1. CdCl6KSb [P312, trigonal], -2% (0001) biaxial strain: SCAN calculated band gap 3.72 eV